DFT results

Q: What does transition-state theory on r2SCAN+rVV10 give for the etch step (*Si)GeCl3 + Cl(g) → *Si• + GeCl4(g) (Cl• breaking the last Ge-Si back bond, from the Ge side; once the site has reacted with 2 Cl2; Ge in place of the reacting Si atom) on Si(100)(2×1)-Cl, one Cl atop each dimer atom (1.18 nm² surface cell) (remark: this method missed its lab check on barriers; a lower path may exist; includes the strain of a crowded layer; semilocal DFT tends to lower or remove radicals' barriers)?
A: The log10 of the unimolecular rate constant in s⁻¹ at 25 °C, adsorbed state to transition state is 5.0, the log10 of the unimolecular rate constant in s⁻¹ at 250 °C, adsorbed state to transition state is 8.1 and the log10 of the unimolecular rate constant in s⁻¹ at 600 °C, adsorbed state to transition state is 9.8.

Task: estimate the transition-state theory on RPBE//r2SCAN+rVV10 result for the etch step (*Si)SiF3 + *Ge-F → *Si + *Ge + SiF4(g) (SiF4 leaving, with a neighbour's F; once the site has reacted with 2 F2) on Si0.5Ge0.5(100)-(2×1), with one F on each dimer atom (one Si at the site starts with bonds of 1.56, 1.59 and 1.60 Å to F and 2.34 Å to another Si, simulation cell of 1.22 nm²) (remark: r2SCAN+rVV10 missed its lab check on barriers; one random arrangement of the alloy).
Answer: log10 k for crossing the barrier at 25 °C (k in s⁻¹) 3.5, log10 k for crossing the barrier at 250 °C (k in s⁻¹) 7.6 and log10 k for crossing the barrier at 600 °C (k in s⁻¹) 9.8

Q: What does transition-state theory on r2SCAN+rVV10 give for the reaction N-Hf(C5H5)(NMe2)2* + N2H4 → N-Hf(C5H5)(NMe2)(NHNH2)* + HNMe2 (co-reactant's ligand exchange; following N-H* + HfCp(NMe2)3 → N-Hf(C5H5)(NMe2)2* + HNMe2; the grafted Hf is bonded to one NH of the surface) on β-Si3N4(0001) substrate with reactive-site densities of 6.0 NH2/nm² and 6.0 NH/nm² (1.50 nm² surface cell) (remark: this method missed its lab check on barriers)?
A: The log10 of the rate coefficient in s⁻¹ for crossing the barrier out of the adsorbed state at 300 °C is 5.2 and the log10 of the rate coefficient in s⁻¹ for crossing the barrier out of the adsorbed state at 400 °C is 6.3.

Task: estimate the transition-state theory on rev-vdW-DF2//r2SCAN+rVV10 result for the reaction O-H* + O-ZrCl3* → (O)2ZrCl2* + HCl (later ligand exchange; following O-H* + ZrCl4 → O-ZrCl3* + HCl; the grafted Zr is bonded to one O and one OH of the surface) on amorphous SiO2 with 4.1 OH per nm² (1.45 nm² cell) (remark: r2SCAN+rVV10 missed its lab check on barriers; a higher saddle may lie on the way; one patch of a glass that a learned potential made; the products lie above the transition state; the saddle may be that of another motion).
Answer: log10 k (k in s⁻¹) at 100 °C 8.1, log10 k (k in s⁻¹) at 200 °C 9.0, log10 k (k in s⁻¹) at 300 °C 9.7 and log10 k (k in s⁻¹) at 400 °C 10.1